DFT results

InGa₅As₆ (space group P31m, trigonal), -1.5% strain applied along the [11-20] axis by HSE06 hybrid DFT → unit-cell parameter a 7.026 Å, c-axis lattice parameter 6.691 Å, D_calc 5.354 g/cm³, mean nearest-neighbour distance 2.460 Å, distance from arsenic to the closest atom in its first coordination shell 2.428 Å, longest As bond length in the first coordination shell 2.629 Å
BaSr3Mg2As4 (space group Cm) by HSE06 hybrid DFT → calculated band-gap energy 1.69 eV
CaAg2Te2 (space group P-3m1) by DFT (PBEsol) → bulk elastic modulus 51 GPa
NaCl-type SnSe, -1.5% strain applied along the [111] axis by HSE06 hybrid DFT → E_strained − E_unstrained 0.914 meV per atom, uniaxial stress (tension positive) -0.743 GPa
BeCd₃S₂Se₂ (space group R3m, rhombohedral) by SG4 → CBM effective mass 0.12 mₑ
Zn₂Cd₂Se₂TeS (space group P1, triclinic) by PET-OMat-S+D3(BJ) (machine-learned potential) → lowest optical phonon frequency at Γ (imaginary shown as negative) 44.94 1/cm
CaMgYZn (space group P4mm, tetragonal) by DFT (PBEsol) → bulk elastic modulus 39 GPa
PdTeSe (space group P3m1, trigonal) by r2SCAN meta-GGA → density of states N(E) averaged over approximately EF ± 0.2 eV 0.407 states/eV per atom, mean Fermi velocity ⟨vF⟩ 5.815 10⁵ m/s, direction-averaged Drude plasma frequency 4.700 eV, basal-plane Drude plasma energy ħω_p 4.861 eV, intraband plasma frequency ωp (E ∥ c) 4.361 eV, direction-averaged resistivity scaling figure of merit (ρ0λ) 15.94 10⁻¹⁶ Ω m²
KLiTe (space group P-6m2) by r2SCAN meta-GGA → formation energy -1.20 eV atom⁻¹
HfZrIr2As2 (space group P-4m2) by PBEsol+U → modulus of rigidity (Hill average) 64.57 GPa, Hill Young's modulus EH 172.4 GPa, second-order elastic constant C11 265.8 GPa, second-order elastic constant C12 118.3 GPa, second-order elastic constant C13 139.1 GPa, second-order elastic constant C33 245.0 GPa
stannite-type Cu₂HgGeTe₄ by DFT-LDA → lowest optical phonon frequency at Γ (imaginary shown as negative) 38.58 1/cm
Ga₄In₂N₄SbP (space group Cm, monoclinic) by DFT (PBEsol) → formation energy -0.13 eV atom⁻¹
Li2MgGeSe2S2 (space group C2) by GAM (remark: doubtful) → CBM effective mass 0.71 mₑ
SrCa₂F₆ (space group P-31m, trigonal) by vdW-DF3-opt2 → second-order elastic constant C33 47.62 GPa, second-order elastic constant C44 34.29 GPa, Poisson's ratio νH in the Hill approximation 0.314, polycrystalline longitudinal elastic wave velocity vl 5.212 km/s, S-wave velocity of the polycrystalline material 2.714 km/s, Debye temperature (elastic) 353.0 K
Zr₄GaSnC₂ (space group P-6m2, hexagonal) by AM05 → volume per atom 17.1 Å³/atom
ZnPdP (space group F-43m, cubic) by DFT (PBEsol) (remark: without LO-TO splitting) → highest phonon wavenumber at q = 0 (without LO–TO splitting) 238 1/cm
CaSb₂O₆ (space group C2/m, monoclinic), using the CaV₂O₆ cell parameters by DFT (PBEsol) (remark: without LO-TO splitting) → highest phonon wavenumber at q = 0 (without LO–TO splitting) 821 1/cm
TlInS (space group Cmcm, orthorhombic), (001) in-plane biaxial strain of -1.6% by r2SCAN+SOC → density of states N(E) averaged over approximately EF ± 0.2 eV 0.176 states/eV per atom
HgZnTe₂ (space group I-42d, tetragonal) by HISS → calculated Eg^dir 1.358 eV
ZrRuRhGa (space group F-43m, cubic) by r2SCAN meta-GGA → density of states N(E) averaged over approximately EF ± 0.2 eV 0.086 states/eV per atom
ZrSn₃S₈ (space group R-3m, rhombohedral) by r2SCAN+D3(BJ) → volume per atom 23.3 Å³/atom
SrCaIr₂Fe₂Si₄ (space group C222, orthorhombic) by DFT (PBEsol) → calculated band-gap energy 0.00 eV
Ti₆SiAs (space group Pm-3, cubic) by PET-MAD-S 1.6 (machine-learned potential) → bulk elastic modulus 114 GPa
BaSrPdGa (space group R3m), at 2 GPa by HSE06 hybrid DFT → density of states N(E) averaged over approximately EF ± 0.2 eV 0.823 states/eV per atom, mean Fermi velocity ⟨vF⟩ 3.933 10⁵ m/s